{"formula": "gas-phase oxidative addition RhCp + NH3 → RhH(NH2)Cp", "xc": "transition-state theory with Eckart tunneling on PBE0-D3(BJ)//ωB97X-D3(BJ)", "remark": "the same calculation in ωB97M-V missed its lab check on rates; needs a change of spin, so may be far slower; may be far slower at low pressure", "log10 of the rate constant in cm³ molecule⁻¹ s⁻¹ (100 °C, triplet path, high-pressure limit)": -13.7, "log10 of the rate constant in cm³ molecule⁻¹ s⁻¹ (200 °C, triplet path, high-pressure limit)": -13.4, "log10 of the rate constant in cm³ molecule⁻¹ s⁻¹ (300 °C, triplet path, high-pressure limit)": -13.2, "log10 of the rate constant in cm³ molecule⁻¹ s⁻¹ (400 °C, triplet path, high-pressure limit)": -13.0}
{"formula": "wurtzite GaN(0001) thin-film capacitor with its top and bottom Ta(110) electrodes shorted together", "case": "8 cation planes thick, bcc Ta strained to fit the film, single domain", "xc": "PBEsol with a finer k-mesh on r2SCAN+rVV10 geometries", "remark": "the same calculation in HSE06 missed its lab check; an interface reacted; carriers spilled into the film in r2SCAN+rVV10, so barriers and fields reflect a pinned band edge, not the interface; in GaN, electron barriers came out too high and hole barriers too low", "electron barrier (interface that the polarization points away from) [eV]": -0.51, "electron barrier (interface that the polarization points toward) [eV]": 0.75, "hole barrier (interface that the polarization points away from) [eV]": 2.38, "hole barrier (interface that the polarization points toward) [eV]": 1.13}
{"formula": "Al3 Y1", "sg": "P6_3/mmc", "case": "substitutional Y on the Al sublattice paired with a single Al vacancy", "xc": "DFT (r2SCAN)", "remark": "not checked against measurements", "binding energy (positive if they attract) (Al vacancy and Y on Al's site) [eV]": 0.98}
{"formula": "W at the Σ11 (113) symmetric tilt grain boundary about [1-10] in bcc Mo", "case": "one solute per 0.99 nm² of GB, occupying the most loosely packed Mo site", "xc": "DFT (r2SCAN)", "remark": "this method missed its lab check", "segregation energy from a substitutional site in bulk Mo (negative if bound) [eV]": 0.19}
{"formula": "Mo5Si3", "sg": "I4/mcm", "case": "stoichiometric crystal", "xc": "PBEsol + transition-state theory with r2SCAN vibrations", "remark": "the same calculation in r2SCAN missed its lab check on diffusion in compounds; a lower path may exist", "Arrhenius activation energy at 300 °C of the net-transport (not tracer) diffusivity of whole formula units (in the basal plane) [eV]": 5.71, "log10 of the net-transport (not tracer) diffusivity of whole formula units in cm²/s at 100 °C (in the basal plane)": -76.3, "log10 of the net-transport (not tracer) diffusivity of whole formula units in cm²/s at 300 °C (in the basal plane)": -49.3, "log10 of the net-transport (not tracer) diffusivity of whole formula units in cm²/s at 400 °C (in the basal plane)": -41.8}
{"formula": "amorphous oxide of In and Ga in the atomic ratio 1:2", "case": "Ga atom (bonded to 5 O at 1.81 to 2.07 Å), defect-free, melt-quenched sample 1", "xc": "r2SCAN with semicore states", "remark": "such values missed their lab check; a learned potential made the glass", "quadrupole coupling C_Q of ⁷¹Ga [MHz]": -12.2}
{"formula": "GaN (gallium nitride)", "sg": "P6_3mc", "case": "Ca_Ga at the (0001) I1 stacking fault, in the q = -1 charge state", "xc": "DFT (r2SCAN)", "Bader charge of Ca (on the site nearest the fault plane) [e]": 1.44, "distance from Ca to its nearest atom (on the site nearest the fault plane) [Å]": 2.215, "Bader charge of Ca (far from the fault) [e]": 1.44, "distance from Ca to its nearest atom (far from the fault) [Å]": 2.215}
{"formula": "a shorted capacitor of wurtzite Al0.67Sc0.33N (0001) between Rh(110) electrodes", "case": "8 cation planes thick, ordered alloy with zigzag chains of the rarer cation, fcc Rh strained to fit the film, abrupt single-domain model", "xc": "r2SCAN+rVV10", "remark": "the same calculation in HSE06 missed its lab check; the electrode is strained by up to 5.0%", "electron barrier (interface that the polarization points away from) [eV]": 1.93, "electron barrier (interface that the polarization points toward) [eV]": 0.99, "hole barrier (interface that the polarization points away from) [eV]": 1.11, "hole barrier (interface that the polarization points toward) [eV]": 2.06}
{"formula": "AlP (aluminum phosphide)", "sg": "F-43m", "case": "Ge substituting for Al at an intrinsic stacking fault (ISF) on (111), +1 charge state, referenced to the corresponding bulk site on the energetically favored side of the polar fault", "xc": "r2SCAN (VASP)", "remark": "not checked against measurements; uncertain by about 0.005 eV from the potential step across the fault", "site energy (0.4 Å from the fault's middle towards the cation face, in hexagonal stacking) [eV]": 0.054, "site energy (2.8 Å from the fault's middle towards the anion face, in hexagonal stacking) [eV]": 0.071, "site energy (3.6 Å from the fault's middle towards the cation face, in cubic stacking) [eV]": 0.018, "site energy (5.9 Å from the fault's middle towards the anion face, in cubic stacking) [eV]": 0.071, "site energy (9.9 Å from the fault's middle towards the cation face, in cubic stacking) [eV]": 0.000}
{"formula": "amorphous SiO2 with a methylated surface, used as a model of SiOCH, having 2.8 Si-CH3 and 1.4 OH per square nanometer", "case": "reaction O-H* + Ru(cymene)(chd) → O-Ru(chd)(cymene·H)* (Ru(cymene)(chd) = (1,3-cyclohexadiene)(p-cymene)ruthenium) at a full inhibitor layer of (dimethylamino)trimethylsilane (bound by SiMe3(NMe2) + H* → SiC3H9* + C2H7N; 0.7 per nm²), supercell area 1.45 nm², p_gas = 10 Pa", "xc": "transition-state theory on HSE06-D3(BJ)//r2SCAN+rVV10", "remark": "not checked against measurements; an unconfirmed saddle; one patch of a glass that a learned potential made; the product can fall back, so it assumes a further step that takes 1 s; the slab may have a lower form; with estimated vibrations", "log10 of the net rate per site in s⁻¹, ignoring competing reactions (150 °C)": -25.3, "log10 of the net rate per site in s⁻¹, ignoring competing reactions (250 °C)": -23.6, "log10 of the net rate per site in s⁻¹, ignoring competing reactions (350 °C)": -22.4}
{"formula": "Cl at the asymmetric 60° grain boundary (-9 3 4)/(-5 -1 20) in C11b MoSi2", "case": "lowest arrangement found, 3.32 solute atoms per nm²", "xc": "PBEsol + Landauer transport", "remark": "the same calculation in r2SCAN missed its lab check on pure metals' clean boundaries; the solute changed the boundary's structure; a lower structure may exist; sensitive to the cell, as the crystal has few channels", "specific resistance added to the clean boundary's [fΩ m²]": 10.1, "specific resistance [fΩ m²]": 28.5, "mean electron reflection probability (incident from the (-9 3 4) grain) [%]": 78.2, "mean electron reflection probability (incident from the (-5 -1 20) grain) [%]": 82.1, "Landauer conductance per area [×10¹⁵ S/m²]": 0.02811}
{"formula": "gaseous ScCp⁺", "case": "doublet, cation of: (cyclopentadienyl)scandium", "xc": "ωB97X-D3(BJ)", "shortest Sc-C distance (center to ligand) [Å]": 2.322, "longest Sc-C distance (center to ligand) [Å]": 2.399}